Calculated properties

At the LDA (VWN) level, Nb₆BiSb (Pm3̄) (remark: doubtful: it includes the strain energy of another functional's geometry) shows an energy of mixing from Nb3Sb and Nb3Bi in the Pm-3n structure of 3.122 meV/atom.